Computed values

Task: estimate the rev-vdW-DF2 result for the band of the skeletal bend at N bonded to two C and two Rh (mixed with the skeletal bend at Rh bonded to N and 9 Rh; the lower in wavenumber of 2 such; one mode per cell) at the reacting site before the step NMe2* + H* → HNMe2 (earlier: HNMe2 dissociates at a bond to H) on uncovered (111) face of rhodium (1.0 nm² supercell) (remark: such values missed their lab check in r2SCAN+rVV10).
Answer: harmonic wavenumber 298 cm-1

Q: What does r2SCAN meta-GGA give for a boron-for-germanium substitution paired with a vacant silicon site in zinc-blende SiGe (an ordered alloy, charge 0, C3v symmetry, local vibrational mode: the highest of 3, 2-fold degenerate) (remark: a nearby empty level may soften the modes too much; may depend on the cell's size and k-points)?
A: The harmonic wavenumber is 682 cm-1 and the harmonic vibrational frequency with the defect's ¹¹B replaced by ¹⁰B is 708 cm-1.

Q: What does rev-vdW-DF2 give for the band of the Si-O stretch of OH bonded to Si (mixed with the motion of the slab's own bonds; the 2nd highest in wavenumber of 3 such; 3 modes per cell) at the reacting site after the step O-H* + O-Ru(C5H5)* → (O)2Ru* + CpH (earlier: RuCp2 binds at O-H and loses Cp as CpH) on amorphous SiO2 surface model (OH coverage = 4.1 nm⁻²) (1.5 nm² supercell) (remark: such values missed their lab check in r2SCAN+rVV10; one small patch, and a learned potential made the glass; the product may have lower forms)?
A: The intensity-weighted mean harmonic frequency is 934 cm-1.

Q: What does RPBE at r²SCAN's lattice give for a germanium-for-lanthanum substitution paired with a native oxygen interstitial in A-La2O3 (charge -1, C1 but nearly Cs symmetry, local vibrational mode: the 2nd highest of 5, mostly of atoms other than the defect's O) (remark: its lab check passed, but had no case like this; the structure may be metastable in r2SCAN; the structure changed as it relaxed)?
A: The harmonic wavenumber is 642 cm-1.

Q: What does r²SCAN+rVV10 give for the band of the symmetric Mo-C stretch of CH3 bonded to three Mo (one mode per cell) at the reacting site after the step InMe3 → InMe2* + Me* on uncovered (110) face of molybdenum (1.1 nm² supercell) (remark: such values missed their lab check in r2SCAN+rVV10; the product may have lower forms)?
A: The harmonic wavenumber is 410 cm-1 and the harmonic wavenumber after deuteration (H → D) is 391 cm-1.

Task: estimate the rev-vdW-DF2 result for the band of the scissor of NH2 bonded to Si (2 modes per cell) at the reacting site after the step N-H* + Mo(NtBu)2(NMe2)2 → N-Mo(NtBu)2(NMe2)* + HNMe2 on β-Si3N4(0001) with 6.0 NH2/nm² and 6.0 NH/nm² (1.5 nm² supercell) (remark: such values missed their lab check in r2SCAN+rVV10; the product may have lower forms).
Answer: intensity-weighted mean harmonic frequency 1484 cm-1

Q: What does rev-vdW-DF2 give for the band of the bend of SH bonded to Ge (the lower in wavenumber of 2 such; one mode per cell) at the reacting site before the step S-H* + SiMe3(NMe2) → S-SiMe3* + HNMe2 on Ge(100)-(2×1), with one SH and one H on each dimer, and every SH on the same side of the row (1.3 nm² cell)?
A: The harmonic wavenumber is 671 cm-1.

Q: What does r2SCAN meta-GGA give for a magnesium-for-gallium substitution paired with an interstitial beryllium atom in alpha-GaN (charge +1, Cs symmetry, local vibrational mode: the highest of 8)?
A: The harmonic wavenumber is 860 cm-1.

Task: estimate the DFT (PBEsol) result for the band of the bend of OH bonded to three Zn (mixed with the bend of OH bonded to Mo and Zn; Mo-O stretch of OH bonded to Mo and Zn; the lower in wavenumber of 2 such; one mode per cell) at the reacting site after the step O-H* + MoO2Cl2 → O-MoO2Cl* + HCl on hydroxylated (0001) face of wurtzite-phase ZnO with bridging OH at an areal density of 5.6 nm⁻² (1.1 nm² supercell) (remark: such values missed their lab check in r2SCAN+rVV10; the slab has an unscreened polarization field; the product may have lower forms).
Answer: harmonic wavenumber 489 cm-1

Task: estimate the rev-vdW-DF2 result for the band of the antisymmetric C-H stretch of CH3 bonded to Ga (2 modes per cell) at the reacting site after the step O-GaMe2* + H2O → O-GaMe(OH)* + CH4 (earlier: GaMe3 binds at O-H and loses Me as CH4) on amorphous InGaZnO4 surface model (OH coverage = 6.9 nm⁻²) (1.2 nm² supercell) (remark: such values missed their lab check in r2SCAN+rVV10; one small patch, and a learned potential made the glass; the product may have lower forms).
Answer: intensity-weighted mean harmonic frequency 3050 cm-1

Task: estimate the r²SCAN+rVV10 result for the band of the symmetric N-C stretch of CH3 bonded to N (4 modes per cell) at the reacting site after the step Ti(NMe2)4 → Ti(NMe2)3* + NMe2* on uncovered (111) face of iridium (1.0 nm² supercell) (remark: such values missed their lab check in r2SCAN+rVV10; the product may have lower forms).
Answer: intensity-weighted mean harmonic frequency 951 cm-1 and harmonic wavenumber after deuteration (H → D) 828 cm-1

Q: What does rev-vdW-DF2 give for the band of the Al-O stretch of O bonded to three Al and Hf (mixed with the Al-O stretch of OH bonded to Al; one mode per cell) at the reacting site after the step O-H* + HfCl4 → O-HfCl3* + HCl on hydroxylated α-Al2O3(1-102) surface with 4.1 terminal and 4.1 bridging OH groups per nm² (1.2 nm² supercell) (remark: such values missed their lab check in r2SCAN+rVV10; the product may have lower forms; less sure, as it couples to atoms that were held)?
A: The harmonic wavenumber is 627 cm-1.

Task: estimate the r²SCAN+rVV10 result for the band of the C-C stretch of CH bonded to two C and Ru (mixed with the bend of CH bonded to two C and Ru; the higher in wavenumber of 2 such; one mode per cell) at the reacting site before the step C5H5* + H* → CpH (earlier: CpH dissociates at a bond to H) on uncovered (0001) face of ruthenium (1.0 nm² supercell) (remark: such values missed their lab check in r2SCAN+rVV10).
Answer: harmonic wavenumber 1312 cm-1

Task: estimate the PBEsol at r²SCAN's lattice result for a beryllium-for-aluminum substitution paired with a vacant arsenic site in cubic AlAs (charge +2, C3v symmetry, local vibrational mode: the highest of 2 found about its light atoms, 2-fold degenerate).
Answer: harmonic mode frequency ω (64-site supercell, Brillouin zone sampled at one point) 574 cm-1

Q: What does r²SCAN+rVV10 give for the band of the skeletal bend at N bonded to two C and Mo (mixed with the skeletal bend at Mo bonded to three N and Si; Mo-N stretch of N bonded to two C and Mo; one mode per cell) at the reacting site after the step Si-H* + Mo(NtBu)2(NMe2)2 → Si-Mo(NtBu)2(NMe2)* + HNMe2 on hydrogen-terminated silicon (100)-(2×1) with one hydrogen atom at each end of every dimer (1.2 nm² supercell) (remark: the product may have lower forms; less sure, as it couples to atoms that were held)?
A: The harmonic wavenumber is 329 cm-1 and the harmonic wavenumber after deuteration (H → D) is 288 cm-1.

Q: What does RPBE at r²SCAN's lattice give for Li on Ga's site next to N on O's site in beta-Ga2O3 [C2/m] (charge +3, at a 4-fold site of Ga and a 3-fold site of O, C1 symmetry, local vibrational mode: the 2nd highest of 3, mainly a stretch of O-N) (remark: its lab check passed, but had no case like this)?
A: The harmonic wavenumber is 1217 cm-1.

Task: estimate the HSE06 at r²SCAN's lattice result for a scandium-for-silicon substitution paired with an interstitial fluorine atom in 4H-SiC (4H polytype, charge 0, C1 symmetry, local vibrational mode: the only one, mainly a stretch of C-F).
Answer: harmonic wavenumber 1087 cm-1

Task: estimate the HSE06 at r²SCAN's lattice result for an oxygen-for-phosphorus substitution paired with an oxygen-for-phosphorus substitution in zinc-blende GaP (charge +2, C2v symmetry, local vibrational mode: the 3rd highest of 6 found about its light atoms, shared by the defect's O and O) (remark: may lie within the host's longitudinal optical band).
Answer: harmonic mode frequency ω (64-site supercell, Brillouin zone sampled at one point) 418 cm-1

Q: What does HSE06 at r²SCAN's lattice give for a nitrogen-for-oxygen substitution paired with a titanium-for-indium substitution in bixbyite In2O3 (charge +3, C1 symmetry, local vibrational mode: the 2nd highest of 2 found about its light atoms, mainly a stretch of Ti-N) (remark: its lab check passed, but had no case like this; may lie within the host's longitudinal optical band)?
A: The harmonic wavenumber is 648 cm-1.

Task: estimate the PBEsol at r²SCAN's lattice result for a nitrogen-for-oxygen substitution paired with an interstitial hydrogen atom in HfO2 [No. 29] (charge +2, at a 3-fold site of O, C1 symmetry, local vibrational mode: the 3rd highest of 4, a bend or wag of H across its bond to N).
Answer: harmonic wavenumber 871 cm-1

Task: estimate the RPBE at r²SCAN's lattice result for an interstitial nitrogen atom in C [No. 227] (charge 0, C2v symmetry, local vibrational mode: the 2nd highest of 2).
Answer: harmonic wavenumber 1460 cm-1